First-principles data

formula, space group, case, method, result
chalcopyrite BeSnAs2(110) surface, -, 11.9 Å film, PBEsol+D3(BJ), electron affinity 4.59 eV
ordered Hf0.5Zr0.5O2(010) surface, No. 11, 7.1 Å film, GGA-PBEsol, ionization energy 5.84 eV
RbSn3, P63/mmc, -, GGA-PBEsol, lattice constant a 7.602 Å; lattice constant c 5.336 Å; density 5.492 g/cm³; mean distance to the nearest neighbour 3.232 Å; shortest distance between two atoms 3.063 Å
SnSi2Ge3, I-4m2, "(100) surface, 4.1 Å film, hydrogen-capped", HSE06@PBE, calculated band gap 2.09 eV
ordered Sc0.25In0.25Al0.5N(11-20) surface, No. 156, 6.6 Å film, GGA-PBEsol, calculated band gap 1.53 eV
Eu2SeS, P4/mmm, -, GGA-PBEsol, volume 24.9 Å³ per atom
ordered Cd0.5Hg0.5Te, No. 160, "neutral Te antisite on the Hg site, 28-atom cell", GGA-PBEsol, mean outward shift of the defect site's first shell of neighbours 0.158 Å; largest shift of a host atom 0.281 Å
TiPdGe(10-10) surface, No. 189, 13.2 Å film, optB88-vdW, density of states within about 0.2 eV of the Fermi level 0.542 states/eV per atom